Simulation summary

[r²SCAN] KCaHF2 (P4/mmm): energy above hull = 40 meV/atom, cohesive energy = 4.03 eV/atom, density = 2.27 g/cm³
[r²SCAN] titanium hydride (Ti5H6) (Immm, no. 71): plasma frequency = 2.75 eV, rms Fermi velocity = 2.53 ×10⁵ m/s, resistivity times mean free path = 17.8 ×10⁻¹⁶ Ω m², lowest plasma frequency = 1.84 eV, highest plasma frequency = 3.47 eV, resistivity times mean free path along best axis = 11.6 ×10⁻¹⁶ Ω m²
[r²SCAN] intermetallic MnPd12Au3 (P4/mmm, no. 123): plasma frequency = 5.24 eV, rms Fermi velocity = 4.12 ×10⁵ m/s, resistivity times mean free path = 9.60 ×10⁻¹⁶ Ω m², lowest plasma frequency = 5.10 eV, highest plasma frequency = 5.31 eV, resistivity times mean free path along best axis = 9.41 ×10⁻¹⁶ Ω m²
[r²SCAN] Sc3ZnAl3 (Imm2): elastic constant (C11) = 115 GPa, elastic constant (C12) = 51.9 GPa, elastic constant (C13) = 46.1 GPa, elastic constant (C22) = 181 GPa, elastic constant (C23) = 41.9 GPa, elastic constant (C33) = 182 GPa
[r²SCAN] Zr9Mo4Ir (P63/mmc): states at the Fermi level = 0.91 per eV per atom
[r²SCAN+U shifted to the HSE06 gap] copper magnesium chromium oxide (CuMg30CrO32) (P4/mmm, no. 123): onset of direct absorption at 1 per μm = 3.50 eV, calculated onset above band gap = 0.49 eV, onset of direct absorption at 10 per μm = 3.54 eV, direct absorption at 589 nm = 0.00 per μm, efficiency of an ideal solar cell 0.5 μm thick by direct absorption = 1.3 %
[r²SCAN] barium strontium platinum boride (BaSr2Pt7B2) (R-3m, no. 166): formation energy = -0.79 eV/atom
[r²SCAN] cobalt indium tantalum sulfide (CoInTaS3) (P21/m, no. 11): quadrupole coupling size (In) = 64.1 MHz, highest NQR line (In) = 9.85 MHz, field gradient Vzz (Ta) = -9.89 ×10²¹ V/m², field gradient's asymmetry (Ta) = 0.43, quadrupole coupling size (Ta) = 758 MHz, highest NQR line (Ta) = 159 MHz
[r²SCAN] intermetallic Rh2PdSn4 (R-3m, no. 166): formation energy = -0.42 eV/atom
[HSE06] Ba3RuO6 (P21/c): calculated least direct gap = 1.36 eV
[r²SCAN] strontium yttrium silver fluoride (SrYAgF6) (P-31c, no. 163): field gradient Vzz (Ag) = 2.17 ×10²¹ V/m², field gradient's asymmetry (Ag) = 0.00, field gradient Vzz (Sr) = 0.96 ×10²¹ V/m², field gradient's asymmetry (Sr) = 0.00, quadrupole coupling size (Sr) = 7.11 MHz, highest NQR line (Sr) = 1.18 MHz
[HSE06] KPu2Cl7 (Cmmm): calculated least direct gap = 3.53 eV
[r²SCAN] Cu2CdSnS4 (Pmn21): calculated band gap = 0.33 eV; vs experiment: Cu2CdSnS4 (tetragonal, I-42m): band gap 1.39 eV
[r²SCAN] Sn5(PO4)6 (R-3): bulk over shear modulus = 1.41, longitudinal sound speed = 5.78 km/s, transverse sound speed = 3.49 km/s, mean sound speed = 3.86 km/s, Debye temperature = 484 K, minimum lattice thermal conductivity = 1.3 W/(m K)
[r²SCAN] Sc3FeGe3 (C2/m): elastic constant (C11) = 186 GPa, elastic constant (C12) = 59.8 GPa, elastic constant (C13) = 40.9 GPa, elastic constant (C22) = 179 GPa, elastic constant (C23) = 68.2 GPa, elastic constant (C33) = 194 GPa
[r²SCAN] Sc6CO2N3 (C2/m): states at the Fermi level per eV per atom of its element (Sc 3d) = 0.24, states at the Fermi level per eV per atom of its element (C 2p) = 0.056, states at the Fermi level per eV per atom of its element (O 2p) = 0.025, states at the Fermi level per eV per atom of its element (N 2p) = 0.032